a 5-layer stack of BN in Ab Bc Cb Bc Cb stacking (sites lettered from the bottom, anions in capitals) was studied in rev-vdW-DF2 with spin-orbit coupling (remark: not checked against measurements), where its site-averaged electrostatic potential difference φ_2 − φ_1 (layers indexed bottom to top) equals 161.0 mV, its site-averaged electrostatic potential difference φ_3 − φ_2 (layers indexed bottom to top) equals 6.1 mV, its site-averaged electrostatic potential difference φ_4 − φ_3 (layers indexed bottom to top) equals -1.4 mV and its site-averaged electrostatic potential difference φ_5 − φ_4 (layers indexed bottom to top) equals -28.6 mV. an 8-layer stack of WS2 in AbA BcB CaC AbA BcB CaC AbA BcB stacking (sites lettered from the bottom, anions in capitals) was studied in r2SCAN+rVV10 (remark: not checked against measurements), where its site-averaged electrostatic potential difference φ_2 − φ_1 (layers indexed bottom to top) equals -46.4 mV, its interlayer electron transfer from layer 1 up to layer 2 equals 1.62 ×10¹² cm⁻², its site-averaged electrostatic potential difference φ_3 − φ_2 (layers indexed bottom to top) equals -54.6 mV, its interlayer electron transfer from layer 2 up to layer 3 equals 1.68 ×10¹² cm⁻², its site-averaged electrostatic potential difference φ_4 − φ_3 (layers indexed bottom to top) equals -55.1 mV and its interlayer electron transfer from layer 3 up to layer 4 equals 1.75 ×10¹² cm⁻². 4L MoS2 (AbA BaB AcA CaC) (site order: bottom to top, uppercase = anion) was studied in rev-vdW-DF2 (remark: not checked against measurements), where its site-averaged electrostatic potential difference φ_2 − φ_1 (layers indexed bottom to top) equals 9.0 mV, its site-averaged electrostatic potential difference φ_3 − φ_2 (layers indexed bottom to top) equals -61.8 mV and its site-averaged electrostatic potential difference φ_4 − φ_3 (layers indexed bottom to top) equals -10.2 mV. a 3-layer WSe2 slab with the stacking sequence AbA BcB CaC (site order: bottom to top, uppercase = anion) was studied in LDA (remark: not checked against measurements), where its site-averaged electrostatic potential difference φ_2 − φ_1 (layers indexed bottom to top) equals -51.9 mV and its site-averaged electrostatic potential difference φ_3 − φ_2 (layers indexed bottom to top) equals -77.9 mV.